With harmonic transition-state theory on optB88-vdW//rev-vdW-DF2, we obtain for the reaction Rh(acac)(CO)2* → Rh(CH3C(O)CHC(CH2)O)(CO)2* + H* on Rh(211) precovered with 11.2 H per nm² (1.78 nm² cell, acac: acetylacetonate) (remark: the same calculation in rev-vdW-DF2 missed its lab check on clean surfaces' barriers; the barrier may be too high, as the path starts above the reactants' lowest state; may be too fast, as any rise to the separated fragments isn't counted) a log₁₀ of the forward rate constant kf (s⁻¹) at 200 °C of 3.7, a log₁₀ of the forward rate constant kf (s⁻¹) at 300 °C of 5.1, a log₁₀ of the forward rate constant kf (s⁻¹) at 400 °C of 6.2 and a log10 of the reactive uptake coefficient at 300 °C, excluding site blocking by the layer of 0.0.
Calculations on the reaction Ru(cymene)(tmm)* → Ru(cymene)* + tmm* on Ru(0001) precovered with 5.0 O per nm² (1.59 nm² cell, cymene: p-cymene, tmm: trimethylenemethane) with harmonic transition-state theory on RPBE//rev-vdW-DF2 (remark: the path may rise further; only an estimate, as no saddle converged; may be too fast, as any rise to the separated fragments isn't counted; the reactant is unbound in this method, so this means little) yield a log₁₀ of the forward rate constant kf (s⁻¹) at 200 °C of 7.3, a log₁₀ of the forward rate constant kf (s⁻¹) at 300 °C of 8.4 and a log₁₀ of the forward rate constant kf (s⁻¹) at 400 °C of 9.1.
With harmonic transition-state theory on rev-vdW-DF2, we obtain for the Ir(CH₂CH)(C₂H₄)* fragmentation step giving Ir(CH₂CH)* + C₂H₄* on an Ir(100) slab (remark: this method missed its lab check on barriers; the saddle is mainly another motion than the bond's breaking) a log₁₀ of the forward rate constant kf (s⁻¹) at 200 °C of 5.1, a log₁₀ of the forward rate constant kf (s⁻¹) at 300 °C of 6.3, a log₁₀ of the forward rate constant kf (s⁻¹) at 400 °C of 7.1 and a base-10 logarithm of the per-site reverse rate constant in s⁻¹ at 300 °C and unit coverages of 8.9.